Calculated properties

Compound & Symmetry & Functional & Localized surface plasmon resonance quality factor −ε$_{1}$/ε$_{2}$ at 350 nm \\
\hline
PbBi$_{2}$Po$_{2}$ & P-3m1, No. 164 & r²SCAN+rVV10 & 2.15 \\